Simulation summary

MnP-type NiSi in Pnma
functional: LDA
DOS within ~0.2 eV of E$_{F}$: 0.255 states/eV per atom

Heusler SnFe$_{2}$Ti in Fm-3m, No. 225
functional: AM05
remark: doubtful
DOS within ~0.2 eV of E$_{F}$: 0.145 states/eV per atom